Computed values

We ran PET-MAD-S 1.6 (machine-learned potential) on MgAl (space group P4/mmm) and found that its bulk modulus is 56 GPa.
We ran PET-OMAD-S (machine-learned potential) on CdZnSSe (space group R3m, rhombohedral) and found that its bulk modulus is 61 GPa.
We ran rVV10 on ScGe2SbTe5 (space group P3m1, trigonal) and found that its bulk modulus is 41 GPa.
We ran PET-OMat-S (machine-learned potential) on IrNi7Si4 (space group P-3m1) and found that its bulk modulus is 216 GPa.
We ran vdW-DF-cx on CdHgSSe (space group P3m1) and found that its bulk modulus is 63 GPa.
When Pb4S3Se (space group Pm, monoclinic) is calculated with PET-OMAD-S (machine-learned potential) (remark: doubtful), the bulk modulus is 53 GPa.
When B1 YN is calculated with GGA-PBE, the bulk modulus is 159 GPa.
When LuInN2 (space group P3m1, trigonal) is calculated with PET-OMAD-S (machine-learned potential), the bulk modulus is 114 GPa.